Simulation summary

Li4BaBi2 (R-3m, no. 166), (10-10) facet, t_film = 5.6 Å | GGA-PBEsol (remark: doubtful: the cells may differ in a second way, such as a distortion that only some of them made, so their differences needn't come from the stated change) | surface energy σ 0.59 J/m²
double perovskite Ba2CdTeO6, (110) facet, t_film = 8.8 Å | r2SCAN+D3(BJ)-ATM | surface energy σ 1.28 J/m²